Calculated properties

crystal & case & functional & remark & ²⁷Al nuclear quadrupole coupling constant (NQCC) [MHz] & local spin population from Voronoi analysis [electrons] \\
\hline
alpha-Al$_2$O$_3$ & Ca$_{\mathrm{Al}}$-H$_{\mathrm{i}}$ complex, charge -1, spin 1/2, about C1 symmetry, nucleus: Al with 6 O at 1.84 to 1.98 Å and 1 H at 1.91 Å, 1.91 Å from the atom with the most spin & DD-PBE0 on HSE06 geometries & this charge is never the stable one & -3.60 & 0.003 \\
2H-AlN & Hf$_{\mathrm{Al}}$, charge -1, spin 1, about Cs symmetry, nucleus: Al with 4 N at 1.87 to 1.91 Å, 5.35 Å from the atom with the most spin, mean of 2 alike & DD-PBE0 on HSE06 geometries & the ground state is unsure & 2.68 & 0.007 \\